Simulation summary

crystal & symmetry & system & method & remark & smallest-magnitude principal value of the ²⁷Al hyperfine tensor [MHz] & ²⁷Al principal hyperfine constant A$_{ii}$ (middle in magnitude) [MHz] & aluminum-27 A-tensor principal value with the largest magnitude [MHz] \\
\hline
wurtzite AlN & P63mc & Ti on Al's site next to Y on Al's site, charge -1, spin 1, about Cs symmetry, nucleus: Al with 4 N at 1.89 to 1.92 Å, 2.85 Å from the atom with the most spin & HSE06 & the isotropic part lacks core polarization & 1.82 & 2.03 & 3.55 \\
α-Al$_2$O$_3$ & R$\bar{3}$c, rhombohedral & carbon-on-oxygen substitution adjacent to a fluorine-on-oxygen substitution (C$_{O}$–F$_{O}$), charge 0, spin 1/2, about C1 symmetry, nucleus: Al with 5 O at 1.88 to 2.06 Å and 1 C at 1.90 Å, 1.9 Å from the atom with the most spin & HSE06 & the isotropic part lacks core polarization & 1.58 & 2.50 & 16.1 \\
β-SiC & - & aluminum-on-silicon substitution adjacent to an aluminum-on-silicon substitution (Al$_{Si}$–Al$_{Si}$), 3C polytype, charge -1, spin 1/2, about C2v symmetry, nucleus: Al with 4 C at 1.96 to 2.01 Å, part of the defect, 2.01 Å from the atom with the most spin, mean of 2 alike & HSE06 & the isotropic part lacks core polarization & -11.1 & -38.9 & -40.5 \\
h-BN & P63/mmc & Al on B's site next to B on N's site, at the measured lattice, charge +3, spin 1/2, about Cs symmetry, nucleus: Al with 3 N at 1.98 to 1.99 Å and 1 B at 2.13 Å, part of the defect, 2.13 Å from the atom with the most spin & HSE06 & the isotropic part lacks core polarization & 174 & 175 & 192 \\